First-principles data

Crystal, Space group, Case, Method, Remark, Result
low-density SiO2 glass, -, "reaction Si-O + NH3 → Si-NH2 + H-O of one molecule with one Si-O bond, at one 1.63 Å bond picked for a low transition state and for a low product, with the attacked Si bonded to 4 O, and the leaving O to 2 Si at an angle of 160° to the bond, at the transition state", r2SCAN+rVV10, the glass is a bond-switching model, imaginary wavenumber with the rest of the glass held still 122 cm-1; distance from the attacked Si to the leaving O 2.46 Å; distance from the attacked Si to the molecule's N 1.81 Å; distance from the molecule's N to the transferred H 1.08 Å; distance from the leaving O to the transferred H 1.49 Å
"Si3N4 (amorphous, surface F: 4.3 nm⁻², surface NH: 4.3 nm⁻²)", -, "etch step (*N)3SiF + H(g) → (*N)2SiHF + *N• (H• breaking the Si-N back bond, from the Si side), r(Si–F) 1.58 Å, r(Si–N) 1.73, 1.77 and 1.80 Å in the initial state, scission of the 1.80 Å bond, 1.16 nm² cell", r2SCAN+rVV10, "one patch of a glass that a learned potential made; one site of one small amorphous model; the surface is metastable, as it has a lower form", Si-H distance at the transition state (a bond that the reaction forms) 1.58 Å; Si-N distance at the transition state (a bond that the reaction breaks) 2.22 Å; lower bound on the transition state's imaginary frequency 200 cm-1
alpha-Al2O3, R-3c, "interstitial W, net spin 0 μB at charge +4 and 1 μB at charge +3", HISS, the same atoms are lower as another defect; a lower electronic state was found; one charge is never the lowest (negative U); the spin is unsure; it has rearranged away from the named sites; such values missed their lab check, vertical emission energy if radiative (electron capture at charge +4) 4.60 eV; vertical photoionization energy (electron release from charge +3) 7.11 eV; vertical emission energy if radiative (hole capture at charge +3) 2.33 eV; vertical photoionization energy (hole release from charge +4) 4.85 eV
"SiMe3(NMe2) adsorbed on InP(100)-(2×2), ending in P dimers with one H each", -, "not dissociated, surface concentration 0.72E14 cm-2", r2SCAN+rVV10, not checked against measurements, adsorption energy (negative if bound) -0.68 eV
P-substituted Cu site at the metastable Al-terminal θ-CuAl2(001)–Ta-terminal WC-type TaN(0001) coincidence-lattice interface, -, "A = 1.08 nm² per solute, coincidence lattice of 3:15 surface meshes, azimuthal rotation 15°, TaN strained by 0.1% and -3.7%", RPBE, "the same calculation in r2SCAN missed its lab check; an idealized interface, with no sites tried inside the TaN; the clean interface may be only metastable; the fracture surfaces are metastable; a lower, rearranged form isn't counted; the conductor would break within itself first", Rice-Wang change in the work of separation per solute atom (negative if embrittling) (solute on the CuAl2 fracture surface) -0.38 eV
dangling bond of As3≡Ga• type near the GaAs(110)/HfO2 interface, -, "1.0 Å into the GaAs from interface 2, the lower (110) face of GaAs against HfO2, total charge 0, reaction: Ga• + NH3 → Ga-NH2 + H", LC-ωPBE + transition-state theory with a kT/h prefactor, "one path at one site in one model; the released atom ends up bonded, not free; not checked against measurements", log10 of the zero-point-corrected reverse rate per second (at 125 °C) -1.4; log10 of the zero-point-corrected reverse rate per second (at 400 °C) 4.7
cubic yttrium oxide, Ia-3, "Al–N defect pair (Al_Y–N_O), charge 0, spin 1/2, on the Y site with 6 O at a mean 2.28 Å, about C1 symmetry, nucleus: O with 1 Al at 1.85 Å and 3 Y at 2.33 to 2.41 Å, 2.9 Å from the atom with the most spin", DFT-HSE06, -, principal ¹⁷O hyperfine value (smallest in size) -2.24 MHz; principal ¹⁷O hyperfine value (middle in size) -2.28 MHz; principal ¹⁷O hyperfine value (largest in size) -12.1 MHz; core-polarization part of the isotropic ¹⁷O hyperfine coupling 2.51 MHz
(001)-oriented polar orthorhombic HfO2 (space group Pca2_1) between short-circuited (110)-oriented molybdenum electrodes, -, "8 cation planes thick, bcc Mo strained to fit the film, abrupt single-domain model, polarization counted from cubic fluorite, with 1/2 N added for each outermost cation at its top interface, polarized away from the top interface", LDA on r2SCAN+rVV10 geometries, not checked against measurements, out-of-plane electric field in the film (negative if it opposes the polarization) 2.3 MV/cm
the gas-phase ligand exchange RhCl3 + In(CH3)3 → Rh(CH3)Cl2 + In(CH3)2Cl, -, -, r2SCAN-D4//ωB97X-D3(BJ), "not checked against measurements; a ground state's spin is unsure; part of the path wasn't followed, so the barrier may be higher", "transition-state enthalpy at 298 K (relative to the separated reactants, singlet path) -140.3 kJ/mol"
HZO (HfZrO4), Pc, "Ti-for-Hf substitution, N↑ − N↓ equivalent to 1 μB at q = +1 and 0 μB at q = 0", HISS, the same atoms are lower as another defect; such values missed their lab check, "relaxation energy (charge +1, from the geometry of charge 0) 1.36 eV; Huang Rhys factor (charge +1, from the geometry of charge 0) 39; effective phonon energy (charge +1, along the +1/0 configuration coordinate) 30 meV; relaxation energy (charge 0, from the geometry of charge +1) 1.48 eV; Huang Rhys factor (charge 0, from the geometry of charge +1) 41; effective phonon energy (charge 0, along the +1/0 configuration coordinate) 32 meV"
bare c(4×4)β-reconstructed AlAs(001) surface, -, "reaction H2(g) → H* + H* (dissociative adsorption) at the two atoms of one dimer (bare As and bare As), dimer in the middle position of its block, in-plane cell area 1.28 nm²", r2SCAN+rVV10, this method missed its lab check on barriers; other bonds change too, reverse barrier 0.90 eV
V2N, P-31m, "Cr migration by the vacancy mechanism, on V's site, paired with a vacancy of V", DFT-r2SCAN, not checked against measurements, solute-vacancy binding energy (positive if they attract) 0.16 eV
protonolysis reaction ZrF4 + (CH3)3CNH2 → Zr((CH3)3CNH)F3 + HF in the gas phase, -, -, ωB97M-V//ωB97X-D3(BJ), this method missed its lab check on transition metals' reaction enthalpies, reaction enthalpy at 298 K 97.7 kJ/mol; Gibbs energy of reaction at 100 °C and 1 bar 104.0 kJ/mol; Gibbs energy of reaction at 200 °C and 1 bar 106.3 kJ/mol; Gibbs energy of reaction at 300 °C and 1 bar 108.6 kJ/mol; Gibbs energy of reaction at 400 °C and 1 bar 110.8 kJ/mol
"(Na, Ta) co-substituted perovskite BaTiO3 (1 Na on Ba sites and 1 Ta on Ti sites per 8 formula units)", -, "one quasi-random realization, no residual stress", DFT-PBEsol, not checked against measurements, energy relative to 0.875 perovskite BaTiO3 + 0.125 perovskite NaTaO3 37.6 meV per formula unit
tetragonal strontium titanate, I4/mcm, "Cd-for-Ti substitution, charge -1, spin 1/2, about C1 symmetry, nucleus: O with 2 Ti at 1.89 to 2.06 Å and 2 Sr at 2.72 to 2.74 Å, 2.69 Å from the atom with the most spin", DFT-HSE06, this charge is never the stable one; some of the distortion may be the host's own, principal ¹⁷O hyperfine value (smallest in size) -0.44 MHz; principal ¹⁷O hyperfine value (middle in size) -0.62 MHz; principal ¹⁷O hyperfine value (largest in size) -24.9 MHz; core-polarization part of the isotropic ¹⁷O hyperfine coupling 7.03 MHz
fluorinated bixbyite In2O3(111) surface (3.4 bridging F/nm²), -, "surface In atom (bonded to 4 O and F, and to Cl of the adsorbate; 1.2 Å below the adsorbate-free surface's top heavy atom) beside reacted SiMe3Cl (split into C3H9FSi (with F from the slab, with no bond to the surface) and Cl (on In)), adsorbed at a surface density of 0.56 × 10¹⁴ per cm²", HSE06 ΔSCF on r2SCAN+rVV10 geometries, "its lab check passed, but had no case like this; its calibration, in a metal, may not carry over; other products may be lower", "core-level In 3d5/2 binding energy (from the vacuum level of the adsorbate-free surface, calibrated to one measured line) 450.40 eV"
"transition state 2 of the Ga(OH)F(H2O)-NHGa(OH)2(H2O) + HF2⁻ reaction in aqueous solution (Ga–N scission, cluster model of GaN)", -, "3 further explicit waters, etchant at 1 mol/L, a path on which the metal first binds the new group; at this point: Ga-F forms", B3LYP-D4/C-PCM, -, Ga-N distance (bond to the leaving group) 1.945 Å; magnitude of the imaginary frequency 82 cm-1; Ga-F distance (forming bond) 2.733 Å; angle between the forming bond and the bond to the leaving group 79 degrees
aqueous Si-O bond rupture in the Si(NH2)3-OSiH3 cluster model of Si oxynitride with H2F3⁻ as the etching species, -, "associative pathway, 3 additional explicit waters, etchant concentration 1 mol/L", ωB97M-V/C-PCM//B3LYP-D4, "this method missed its lab check; probably overstates the barrier, as another protonated group would leave first", "Gibbs energy barrier at 25 °C (largest rise from the reactants or any minimum reached first, even off the path) 77.5 kJ/mol; log10 of the Eyring rate per bond in s⁻¹ (25 °C, 1 mol/L of etchant) -0.8"
otherwise H-covered AlN(0001), -, "reaction OH* + H* → H2O(g) (recombinative desorption) at two neighbouring top atoms (Al-OH and Al-H), H on three top atoms in four, 1.00 nm² cell", transition-state theory on RPBE//r2SCAN+rVV10, r2SCAN+rVV10 missed its lab check on barriers; a higher saddle may lie on the way; the products lie above the transition state, log10 of the rate constant of crossing the barrier in s⁻¹ (1100 °C) 5.3; log10 of the rate constant of crossing the barrier in s⁻¹ (1350 °C) 6.5; log10 of the rate constant of crossing the barrier in s⁻¹ (1600 °C) 7.3
cubic scandium oxide, Ia-3, "Sr-for-Sc substitution, at the 8a Wyckoff position, CN = 6 (O), d_avg = 2.12 Å, growth conditions most favourable for incorporation, Δμ(Sr) = -5.11 eV, Δμ(Sc) = -8.01 eV, zero = pure element", r2SCAN with HSE06 band edges, not checked against measurements, formation energy with Fermi level at valence band top (charge +1) 2.09 eV
substitutional nitrogen impurity (N_O) in an amorphous oxide of In and Ga in the atomic ratio 1:5, -, "O site originally coordinated by three Ga atoms at 1.84, 1.85 and 2.14 Å", DFT-HSE06, "a learned potential made the glass; not checked against measurements, and a related check on crystals missed; a single hole may be bound too weakly; one site in one model", transition level below conduction band (+1/0) 1.05 eV; transition level below conduction band (0/-1) 0.65 eV; transition level above valence band (+1/0) 2.16 eV; transition level above valence band (0/-1) 2.55 eV
bilayer of GaSe-type Ga2SSe (S-Ga-Ga-Se from the bottom) on ZrS2 in AbC AbbA stacking, -, "stacking listed bottom to top, anions in uppercase, layers strained to a common in-plane lattice constant", DFT (LDA), not checked against measurements, valence band maximum relative to the vacuum above -5.916 eV; conduction band minimum relative to the vacuum above -5.309 eV
non-crystalline In-Zn oxide of metal composition In:Zn = 1:5, -, "Zn atom (bonded to 4 O; 3.31 Å from the defect) at an O vacancy (charge +2; the missing O was bonded to 2 In and 2 Zn; nearest metals Zn at 2.0 Å, In at 2.4 Å, Zn at 2.6 Å, In at 2.9 Å and Zn at 3.3 Å)", HSE06 on r2SCAN geometries, such values missed their lab check; a learned potential made the glass, quadrupole coupling C_Q of ⁶⁷Zn 18.8 MHz
gas-phase abstraction Al(CH3CH(CH3)O)(CH3)2 + F → Al(CH3CH(CH3)O)(CH2)(CH3) + HF, -, -, PBE0-D3(BJ)//ωB97X-D3(BJ), the same calculation in ωB97M-V missed its lab check on activation energies; the saddle lies below the separated products, "activation enthalpy at 298 K (from separated reactants, doublet path) -182.4 kJ/mol"
3R-MoS2, R3m, Li on Mo's site, r2SCAN+rVV10 with HSE06 band edges, -, highest stable charge 0.00 e
4H-silicon carbide, -, "C–F defect pair (C_Si–F_C), hk configuration, Si(h) and C(k) sites, total magnetic moment 1 μ_B for q = 0 and 0 μ_B for q = -1", HISS, such values missed their lab check, emission width at 0 K (hole capture at charge -1) 0.62 eV
"surface reaction cyclo[C(CH3)(SiH3)CHCHCHCH]* → (MeCp)* + SiH3* over Si-terminated HfSi(210), axis setting b < c < a", -, -, harmonic transition-state theory on rev-vdW-DF2, this method missed its lab check on barriers, "log10 of the forward rate constant in s⁻¹ (200 °C) 9.6; log10 of the forward rate constant in s⁻¹ (300 °C) 10.2; log10 of the forward rate constant in s⁻¹ (400 °C) 10.7; log10 of the backward rate constant in s⁻¹ (300 °C, per site at unit coverages) 3.1; log10 of the reaction probability per collision from the gas (300 °C) 0.0"
elementary step SiH2I2* → SiH2I* + I* on NiSi(111) (Ni/Si termination) precovered with 5.2 I nm⁻², -, A = 1.16 nm², RPBE//rev-vdW-DF2, "it may split as it lands; the surface itself rearranges; the reactant is unbound in this method, so this means little", activation barrier from the adsorbed reactant 2.38 eV
normal spinel magnesium aluminate, -, "Si-for-Al substitution, using elemental reference phases for the atomic chemical potentials", DFT-HSE06, a lower state may be missing; not checked against measurements, formation energy with Fermi level in mid gap 1.16 eV; most stable charge with Fermi level in mid gap 1 e; formation energy with Fermi level at valence band top (charge +1) -2.43 eV
[Fe(C5H8NO4)(OH)(H2O)3]⁺(aq), -, "octahedral, sextet, ligand bound by 1 amine N and 1 carboxyl O, protonated at carboxyl O; ligand, in any protonation state: L-glutamate", ωB97M-V/SMD//B3LYP-D4 with 12 explicit outer waters, -, total intrinsic atomic orbital charge on the outer waters 0.29 e
amorphous Al2O3 on β-Ga2O3(-201), -, "interstitial H (charge -1; 1.1 Å into the amorphous Al2O3 from the interface; nearest its centre are H at 0.0 Å, Ga at 1.6 Å and Al at 2.3 Å) in a stack", PBEsol on HSE06 geometries, atoms' shifts narrowly missed their lab check; one small model of the interface; the glass has partly ordered, "initial-state O 1s binding-energy shift caused by the defect (one atom 2.6 Å from the defect's centre, the 2nd highest in value of 3 sorts there) -0.70 eV; initial-state O 1s binding-energy shift caused by the defect (one atom 2.6 Å from the defect's centre, the highest in value of 3 sorts there) -0.17 eV; initial-state O 1s binding-energy shift caused by the defect (one atom 2.7 Å from the defect's centre) -0.68 eV; initial-state O 1s binding-energy shift caused by the defect (one atom 3.0 Å from the defect's centre) -0.26 eV; initial-state Al 2p binding-energy shift caused by the defect (one atom 3.1 Å from the defect's centre) -0.26 eV; initial-state O 1s binding-energy shift caused by the defect (one atom 3.3 Å from the defect's centre) -0.33 eV"
surface reaction Rh(acac)3(ads) → Rh(acac)2(ads) + acac(ads) on Rh(111) at an initial Al coverage of 11.4 nm⁻², -, "1.57 nm² cell, acac: acetylacetonate", harmonic transition-state theory on optB88-vdW//rev-vdW-DF2, "the same calculation in rev-vdW-DF2 missed its lab check on clean surfaces' barriers; the surface itself rearranges; the layer has a lower arrangement that the search missed; the barrier may be far too high, as the path may not begin at the reactant's lowest pose; the search may have missed a lower arrangement of the layer; the path may rise further; only an estimate, as no saddle converged; may be too fast, as any rise to the separated fragments isn't counted; further bonds break past the saddle", log10 of the forward rate constant in s⁻¹ (200 °C) -18.2; log10 of the forward rate constant in s⁻¹ (300 °C) -12.2; log10 of the forward rate constant in s⁻¹ (400 °C) -8.0